Q: What does ωB97M-V/SMD//B3LYP-D4 with no outer waters give for the [Cu(C<sub>2</sub>H<sub>6</sub>O<sub>2</sub>)(H<sub>2</sub>O)<sub>5</sub>]2+ cation in aqueous media (octahedral, doublet, ligand bound by 1 alcohol OH, protonated at alcohol O and coordinated alcohol O; ligand, in any protonation state: ethylene glycol)?
A: The Wiberg bond order from Cu to the ligand's alcohol OH is 0.07, the lowest Cu–OH2 Wiberg bond index is 0.07 and the maximum copper–water bond order (Wiberg) is 0.19.